DFT results

With HSE06, we obtain for Si on C's site near the interface of nitrided SiO2 on the polar faces of 4H-SiC (3.1 Å into the 4H-SiC from interface 2, the C face, (000-1), of 4H-SiC against nitrided SiO2, at a site bonded to 4 Si) (remark: one site in one model) a net spin magnetic moment in charge state -1 of 1 μB, a d(Si–C), shortest bond of the Si atom, q = -1 of 2.029 Å, an IAO charge of the Si atom, charge state -1 of 0.25 e and a maximum Hirshfeld spin moment on a single atom (Si), charge state -1 of 0.16 μB.